Calculated properties

| Formula | Space group | Case | Theory | Electronic relative permittivity εel provided to AMSET |
|---|---|---|---|---|
| CaAl2Se4 | No. 166 | temperature: 300, bands: hse06, carriers: holes, doping: 19 | perturbation theory (r2SCAN) | 5.1 |
| ZnBeS2 | No. 122 | temperature: 300, bands: hse06, carriers: holes, doping: 19 | perturbation theory (r2SCAN) | 5.2 |
| SrAlSiH | No. 156 | - | perturbation theory (r2SCAN) | 11.3 |
| Li2Mg2Se3 | R-3m | temperature: 300, bands: hse06, carriers: holes, doping: 19 | perturbation theory (r2SCAN) | 5.1 |
| ZnBeI4 | No. 82 | temperature: 300, bands: hse06, carriers: holes, doping: 19 | perturbation theory (r2SCAN) | 4.2 |
| Rb2Ca2TeO6 | No. 12 | - | perturbation theory (r2SCAN) | 2.9 |
| HoSI | No. 59 | - | perturbation theory (PBEsol) | 5.0 |
| iodine chloride (ICl) | No. 14 | - | perturbation theory (r2SCAN) | 5.1 |
| Na3SbS3 | P213 | - | perturbation theory (r2SCAN) | 4.6 |
| MgHgO2 | No. 194 | temperature: 300, bands: hse06, carriers: holes, doping: 19 | perturbation theory (r2SCAN) | 4.8 |
| MgGa2Te4 | No. 111 | temperature: 300, carriers: electrons, doping: 19 | r²SCAN | 7.9 |
| KHoS2 | R-3m | temperature: 300, carriers: holes, doping: 19 | perturbation theory (PBEsol) | 5.1 |